| Formula | System | Theory | Remark | Result |
|---|---|---|---|---|
| vacuum-separated ZrO$_2$ (101) slab containing 4 cation planes and constructed from the non-centrosymmetric orthorhombic structure (space group Pca2_1) | polar along c, each face carrying 3 H$_2$O per 37 Å² cell, with 1 H⁺ fewer on the positive face and 1 more on the negative face | one-shot HSE06 on r²SCAN+rVV10 orbitals and geometries | not checked against measurements; sensitive to the arrangement of H; the k-mesh can miss a band edge | ionization energy I at the face with positive polarization charge 6.35 eV; ionisation potential at the negatively polarised face 6.70 eV; χ (P⁺ surface) 0.88 eV; EA (negative polar face) 1.23 eV; computed band gap (counting any surface states) 5.47 eV |
| vacuum-separated Hf$_{0.5}$Zr$_{0.5}$O$_2$ (010) slab containing 8 cation planes and constructed from the non-centrosymmetric orthorhombic structure (space group Pca2_1) | polarization along c, alternating Hf and Zr planes, 2 O per 27 Å² cell on each surface replaced by 2 F each | HSE06 on r²SCAN+rVV10 geometries | not checked against measurements; the k-mesh can miss a band edge | mean IE of the two faces 8.48 eV; χ (mean of both faces) 2.89 eV; computed band gap (counting any surface states) 5.59 eV |